Simulation summary

Sn3SiC4 (space group P-43m) / PBEsol / C44: 134.6 GPa / Poisson's ratio (Voigt–Reuss–Hill average): 0.229 / empirical-model Hv: 15.39 GPa / longitudinal acoustic velocity (polycrystalline average): 6.803 km/s / vt (polycrystal): 4.035 km/s / elastic Debye temperature θD: 547.7 K
Fe₃Co₂Pt (space group Imma), -0.5% (001) biaxial strain / PBE / DOS within ~0.4 eV of EF: 0.912 states/eV per atom / spin polarization P close to the Fermi level: -62.30 % / largest atomic spin magnetic moment: 2.808 Bohr magnetons / E_strained − E_unstrained: 0.606 meV/atom / ⟨σ∥⟩ (tension positive): -1.458 GPa
MgGeN₂ (space group P3m1), -1.5% (0001) biaxial strain / MACE-MPA-0+D3(BJ) (machine-learned potential) / minimum optical phonon frequency ω_min at the Γ point (imaginary modes negative): 130.7 1/cm
Tl₄Au₆S₅ (space group P31m) / PET-OMat-S (machine-learned potential) / enthalpy of formation: -0.3 eV atom⁻¹
SnSi₃ (space group Fmm2) / GFN1-xTB (tight binding) (remark: without LO-TO splitting) / highest-frequency Γ mode without LO–TO splitting: 473 1/cm
Mg₂PbSi (space group P6₃/mmc) / PBEsol / theoretical bandgap energy: 0.0 eV
SnS₂ (space group I4̄2d), +2.4% shear deformation between [001] and [110] / LDA / effective mass of electrons: 0.21 m_0
AuInO₃ (space group C2/c), -3% (010) biaxial strain / PBEsol (remark: doubtful) / directionally averaged hole effective mass (harmonic mean): 1.113 m_0
TaTe₂, 2D sheet / LDA / DOS within ~0.2 eV of EF: 0.684 states/eV per atom
BiSb₅Te₉, 2D sheet / PBE+D3 / theoretical bandgap energy: 0.7 eV
ReMoS4, sheet, -0.8% uniaxial strain in its plane, at right angles to a shortest lattice vector / PBE+rVV10L / DOS within ~0.2 eV of EF: 0.503 states/eV per atom
Zn2SSe (space group P63mc) / PBEsol / atomic volume: 21 Å3/atom
MgZrO₃ (space group P4mm) / vdW-DF / effective mass of electrons: 0.46 m_0
HfWTe2Se2, sheet / PBEsol (remark: doubtful) / WF: 4.9 eV
PbSi6C7 (space group R3m), -1.5% biaxial strain in the (0001) plane / RPBE / DOS within ~0.4 eV of EF: 0.039 states/eV per atom
AlB₃N₃P (space group P3m1) / GFN1-xTB (tight binding) (remark: doubtful: it relaxed to a cell whose proportions differ from the given one's by over 8%; without LO-TO splitting) / highest-frequency Γ mode without LO–TO splitting: 800 1/cm
Li₄NbO₄ (space group I4/m), ε = +1.5% along [100], all other strain components zero / MACE-MPA-0 (machine-learned potential) / E_strained − E_unstrained: 0.876 meV/atom / applied uniaxial stress (σ > 0 for tension): 1.663 GPa
Sc₂GeHfO₆ (space group R3̄), 3 GPa / r2SCAN+rVV10 / theoretical minimum vertical band gap: 3.054 eV
NbSi₃C₂Ge₂ (space group P3m1), 2 GPa / PW91 / DOS within ~0.4 eV of EF: 0.376 states/eV per atom
MnBr2, sheet, on the lattice of MnCl2 / HSE06 / magnetization M: 1.7 Bohr magnetons per atom
Sr₂SbNbO₆ (space group P4/mmm) / SevenNet-l3i5 (machine-learned potential) (remark: without LO-TO splitting) / highest-frequency Γ mode without LO–TO splitting: 545 1/cm
SnPN₃ (space group Amm2) / PBE / theoretical bandgap energy: 1.4 eV
BiSb3SeTe5 (space group Cm) / PET-MAD-S 1.6+D3(BJ) (machine-learned potential) / shear modulus (VRH average): 18.57 GPa / Hill Young's modulus EH: 46.38 GPa / Poisson's ratio (Voigt–Reuss–Hill average): 0.249
CuTiS2 (space group R-3m) / PBEsol / DOS within ~0.4 eV of EF: 0.412 states/eV per atom
Hg₄TeSe₃ (space group P4̄3m) / Stillinger-Weber (force field) / shear modulus (VRH average): 17.40 GPa / Hill Young's modulus EH: 46.68 GPa / C11: 66.40 GPa / C12: 40.34 GPa / C44: 21.12 GPa / Poisson's ratio (Voigt–Reuss–Hill average): 0.341
Sn₄S₇Se (space group P3m1) / PET-OMat-S+D3(BJ) (machine-learned potential) (remark: without LO-TO splitting) / highest-frequency Γ mode without LO–TO splitting: 350 1/cm
TiMoS₂Se₂ (space group P3m1) / PBE+D3(BJ) / theoretical bandgap energy: 0.0 eV
VFe (space group Pm-3m) / PBEsol / calculated density: 7.755 g/cc / mean NN distance: 2.458 Å / unit-cell edge length a: 2.838 Å / mean distance d_avg of the 8 nearest atoms from the Fe site: 2.458 Å [experiment: a = 2.91 Å (CsCl type)]
PbZnSeTe (space group R3m) / PBE / atomic volume: 35 Å3/atom
PtCu2 (space group P-3m1) / PBEsol / DOS within ~0.2 eV of EF: 0.339 states/eV per atom / avg. Fermi velocity vF: 8.595 10⁵ m/s
HfZrTiN₃ (space group P3m1), -0.5% (0001) biaxial strain / WC / DOS within ~0.2 eV of EF: 0.336 states/eV per atom
Ta2Nb2ZrWN6 (space group P-6), on the lattice of Ta2Nb2MoWN6 / revPBE / DOS within ~0.4 eV of EF: 0.126 states/eV per atom